| compound | system | functional | remark | common logarithm of the fraction of sites occupied by the intact molecule at equilibrium at 250 °C, disregarding reactions |
|---|---|---|---|---|
| clean (100)-oriented TiN surface | Mo(CO)6 adsorbed on a full inhibitor layer of butanethiol (bound by BuSH → C4H9S* + ½ H2; 5.6 per nm²), less one molecule per cell,, 1.78 nm² periodic slab, gas held at 10 Pa | transition-state theory on optB88-vdW//r2SCAN+rVV10 | not checked against measurements; the reference layer relaxed to a lower form; with estimated vibrations | -8.0 |
| clean a-HfO₂ surface | tetrakis(dimethylamido)hafnium adsorbed on a full inhibitor layer of (dimethylamino)trimethylsilane (bound by SiMe3(NMe2) → SiC3H9* + C2H6N*; 0.8 per nm²), 1.19 nm² periodic slab, gas held at 10 Pa | transition-state theory on HSE06-D3(BJ)//r2SCAN+rVV10 | not checked against measurements; one patch of a glass that a learned potential made; with estimated vibrations | -2.3 |
| dehydrated a-SiO₂ (1.4 free OH nm⁻², strained and exposed Si) | bis(ethylcyclopentadienyl)ruthenium adsorbed on a full inhibitor layer of aniline (bound by aniline → C6H6N* + H*; 1.4 per nm²), less one molecule per cell,, 1.45 nm² periodic slab, gas held at 10 Pa | transition-state theory on optB88-vdW//r2SCAN+rVV10 | not checked against measurements; crowded by its periodic images; one patch of a glass that a learned potential made; the slab has a lower form; with estimated vibrations | -1.8 |